r2SCAN gives trigonal Pt2MgO6 (P-31m) a nearest neighbours (Pt–O) of 1.98 Å and a nearest neighbours (Mg–O) of 2.11 Å. r2SCAN+U gives monoclinic CrInF4 (C2/c) an elastic constant (C44) of 59.4 GPa, an elastic constant (C55) of 21.7 GPa, an elastic constant (C66) of 26.7 GPa, an elastic constant (C15) of 7.2 GPa, an elastic constant (C25) of 0.3 GPa and an elastic constant (C35) of -15.0 GPa. r2SCAN predicts that hexagonal ZnMnCaH6 (P63/mmc) has an electron effective mass of 3.20 m_e. r2SCAN+rVV10 shifted to the HSE06 gap gives Sc2Se3 (R-3m) a calculated onset above band gap of 0.69 eV, an onset of direct absorption at 10 per μm of 2.90 eV, a direct absorption at 589 nm of 0.00 per μm and an efficiency of an ideal solar cell 0.5 μm thick by direct absorption of 5.8 %.